Computed values

trigonal HfWSSe3 [No. 156] by rev-vdW-DF2 -> formation energy -0.91 eV per atom